Calculations on Mg$_{4}$Nb$_{4}$FeRu$_{3}$Ni$_{4}$ in P$\bar{4}$3m with BEEF-vdW yield a formation enthalpy of -0.15 eV per atom. With r²SCAN, we obtain for La$_{2}$CoPtGe$_{4}$ in Amm2 a formation enthalpy of -0.84 eV per atom. With r2SCAN+SOC, we obtain for ordered Hg$_{0.25}$Zn$_{0.75}$Se$_{0.25}$Te$_{0.75}$ in R3m (remark: doubtful: it includes the strain energy of another functional's geometry) a formation enthalpy of -0.50 eV per atom. With r²SCAN, we obtain for dinickel boride in Fm$\bar{3}$m a formation enthalpy of -0.25 eV per atom. Experimentally, Ni2B (tetragonal, I4/mcm) has a formation enthalpy of -63.8 kJ/mol (298 K). Calculations on h-tungstia in P6$_{3}$/mcm with GGA-PBEsol yield a formation enthalpy of -2.20 eV per atom. Experiment gives WO3 (yellow, P21/c) a formation enthalpy of -840 kJ/mol (298 K). With GGA-PBEsol, we obtain for La4Ni6Pt2SiGe7 in I-42m a formation enthalpy of -0.82 eV per atom. With r2SCAN+rVV10, we obtain for TiSnSe4 in P2/c (remark: doubtful: it includes the strain energy of another functional's geometry) a formation enthalpy of -0.82 eV per atom. With r²SCAN, we obtain for CsLaTe$_{2}$ in R$\bar{3}$m a formation enthalpy of -1.78 eV per atom. Calculations on La$_{3}$Ag$_{2}$NiGaSn$_{2}$ in Amm2 with SevenNet-l3i5 (machine-learned potential) yield a formation enthalpy of -0.55 eV per atom. Calculations on ordered Hf$_{0.5}$Ti$_{0.5}$Ni in R$\bar{3}$m with HSE (remark: doubtful: it includes the strain energy of another functional's geometry) yield a formation enthalpy of -0.38 eV per atom. With r2SCAN+rVV10, we obtain for Zr2Ta2MoC5 in Imm2 a formation enthalpy of -0.72 eV per atom. With r2SCAN+SOC, we obtain for Ba$_{2}$PdGe in R3m (remark: doubtful: it includes the strain energy of another functional's geometry) a formation enthalpy of -0.67 eV per atom.